DFT results

Formula, Case, Functional, Remark, Result
H interstitial near where pseudomorphic Al0.5Ga0.5N meets the (0001) face of GaN, "5.1 Å into the GaN from interface 2, the N face, (000-1), of GaN against Al0.5Ga0.5N, bonded to 1 N at charge +1, bonded to 3 Ga at charge -1", HSE06, one site in one model; one charge is only metastable; its depth differs with its charge; this method missed its lab check; includes rebonding, vertical level above valence band of GaN (charge 0 to +1) 0.02 eV; relaxation energy after the vertical transition (charge 0 to +1) 3.82 eV; mass-weighted displacement ΔQ between the charge states (+1/0) 7.4 amu^½ Å
Ga vacancy near the interface of an Al2SiO5 layer on a GaN(0001) substrate, "6.1 Å into the GaN from interface 1, the Ga face, (0001), of GaN against Al2SiO5, at a site bonded to 4 N", HSE06, one site in one model; a metastable level; a broken-symmetry spin state; this method missed its lab check, vertical level above valence band of GaN (charge +1 to 0) 1.09 eV; relaxation energy after the vertical transition (charge +1 to 0) 0.41 eV; vertical level above valence band of GaN (charge 0 to +1) 0.16 eV; relaxation energy after the vertical transition (charge 0 to +1) 0.53 eV; mass-weighted displacement ΔQ between the charge states (+1/0) 1.9 amu^½ Å
V_Ga near the interface of pseudomorphic Al0.25Ga0.75N on GaN(0001), "1.0 Å into the Al0.25Ga0.75N from interface 2, the N face, (000-1), of GaN against Al0.25Ga0.75N, at a site bonded to 4 N", HSE06, one site in one model; a metastable level; a broken-symmetry spin state; this method missed its lab check, vertical level above valence band of GaN (charge +1 to 0) 1.03 eV; relaxation energy after the vertical transition (charge +1 to 0) 0.36 eV; vertical level above valence band of GaN (charge 0 to +1) 0.31 eV; relaxation energy after the vertical transition (charge 0 to +1) 0.35 eV; mass-weighted displacement ΔQ between the charge states (+1/0) 1.5 amu^½ Å
interstitial O near the interface of Al2O3 on GaN(0001), "5.4 Å into the GaN from interface 2, the N face, (000-1), of GaN against Al2O3, bonded to 4 Ga at charge +2, bonded to 2 Ga + 1 N at charge 0", HSE06, one site in one model; includes a wider rearrangement of the stack; the defect moves or rebonds away from this site; this method missed its lab check; includes rebonding, vertical level above valence band of GaN (charge +1 to +2) 0.35 eV; relaxation energy after the vertical transition (charge +1 to +2) 1.04 eV; mass-weighted displacement ΔQ between the charge states (+2/+1) 2.8 amu^½ Å